Calculations on the ligand transfer O* + MoF6 → O-MoF5* + F*, which hands F to a top In atom (originally bonded to 5 O) on clean In2O3(111) surface of the bixbyite phase (1.78 nm² supercell) with r2SCAN+rVV10 yield a TS Bader partial charge on the reacting In atom of 1.98 e, a TS Bader partial charge on the reacting O atom of -1.06 e, a TS Bader partial charge on the reacting Mo atom of 3.11 e and a TS Bader partial charge on the reacting F atom of -0.76 e.
With r2SCAN+rVV10, we obtain for the reaction MeOH → OMe* + H* (dissociative adsorption) on InAs(110) surface, no adsorbates or surface termination groups (1.57 nm² supercell) a QTAIM (Bader) charge of the reacting In atom at the transition state of 1.03 e, a QTAIM (Bader) charge of the reacting As atom at the transition state of -0.52 e, a QTAIM (Bader) charge of the reacting O atom at the transition state of -1.14 e and a QTAIM (Bader) charge of the reacting H atom at the transition state of 0.04 e.
With r2SCAN+rVV10, we obtain for the reaction CH3* + H* → CH4(g) (recombinative desorption) at two top atoms that face each other across a trough (In-CH3 and P-H) on otherwise unpassivated InP(110) surface (1.47 nm² supercell) a QTAIM (Bader) charge of the reacting In atom at the transition state of 0.98 e, a QTAIM (Bader) charge of the reacting P atom at the transition state of -0.76 e, a QTAIM (Bader) charge of the reacting H atom at the transition state of 0.12 e and a QTAIM (Bader) charge of the reacting C atom at the transition state of -0.42 e.